Calculated properties

r2SCAN+D3(BJ) gives CdHg5S2Se4 (P1) (+0.5% biaxial strain in the (001) plane) a strain energy of 0.303 meV per atom and a mean in-plane normal stress in the tension-positive convention of 0.340 GPa.
PBEsol+D3 gives AlGa₂BN₄ (P4̄2m, no. 111) ((001) in-plane biaxial strain of +1.5%, no out-of-plane cell relaxation) a strain energy of 6.450 meV per atom and a mean in-plane normal stress in the tension-positive convention of 7.600 GPa.
LDA gives Cd₄Mg₂S₃Se₃ (P3m1, no. 156) ((0001) in-plane biaxial strain of +2%, no out-of-plane cell relaxation) a strain energy of 8.016 meV per atom and a mean in-plane normal stress in the tension-positive convention of 2.408 GPa.
MACE-MPA-0+D3(BJ) (machine-learned potential) predicts that Sn₂ZrS₄Se₂ (P3m1, no. 156) (uniaxial strain ∥ [112̄0]: +1.5%) has a strain energy of 1.759 meV per atom and a tension-positive uniaxial stress of 1.615 GPa.
PBEsol predicts that Zn₂HgMgSe₄ (P4̄m2, no. 115) ((001)-plane biaxial strain: -4.5%) has a strain energy of 19.85 meV per atom and a mean in-plane normal stress in the tension-positive convention of -2.974 GPa.
HSE06 predicts that Bi₂O₂Te (I4/mmm, no. 139) (uniaxial strain ∥ [001]: +2%) has a strain energy of 2.278 meV per atom and a tension-positive uniaxial stress of 1.756 GPa.
r2SCAN gives Zr₂HfC₃ (P3m1, no. 156) ((0001)-plane biaxial strain: -1.6%) a strain energy of 6.588 meV per atom and a mean in-plane normal stress in the tension-positive convention of -4.143 GPa.
r2SCAN gives RbCdSbBr3Cl3 (P1) (+0.8% uniaxial strain along [100]) a strain energy of 0.093 meV per atom and a tension-positive uniaxial stress of 0.101 GPa.